DFT results

## orthorhombic Ga₅NP₄ (space group Imm2, no. 44)
PBEsol results
energy of formation: -0.34 eV per atom

## hexagonal PbSTe (space group P6₃mc, no. 186)
HSE06 results
remark: doubtful: it includes the strain energy of another functional's geometry
energy of formation: 0.13 eV per atom

## tetragonal Ir₃Ti₂La (space group P4/mmm, no. 123)
LDA results
remark: doubtful: it includes the strain energy of another functional's geometry
energy of formation: -0.73 eV per atom

## tetragonal ZnNi₂Au (space group I4̄m2, no. 119)
r²SCAN results
energy of formation: -0.06 eV per atom

## rhombohedral ZnPtSr₂ (space group R3m, no. 160)
PET-OMat-S (machine-learned potential) results
energy of formation: -0.61 eV per atom

## rhombohedral SnRbP (space group R3m, no. 160)
r²SCAN results
energy of formation: -0.42 eV per atom

## rhombohedral TiVCN (space group R3̄m, no. 166)
PBEsol results
energy of formation: -1.16 eV per atom

## cubic ordered YSe₀.₇₅S₀.₂₅ (space group Pm3̄m, no. 221)
revTPSS results
energy of formation: -1.96 eV per atom

## tetragonal AlWTi₂ (space group P4/mmm, no. 123)
HSE06 results
energy of formation: -0.30 eV per atom

## tetragonal InAlAsBi (space group P4̄m2, no. 115)
PBEsol results
energy of formation: -0.06 eV per atom

## monoclinic AuGeAs₂ (space group C2/m, no. 12)
PBEsol results
energy of formation: 0.01 eV per atom

## cubic GaRhNb₆ (space group Pm3̄, no. 200)
SOGGA results
energy of formation: -0.28 eV per atom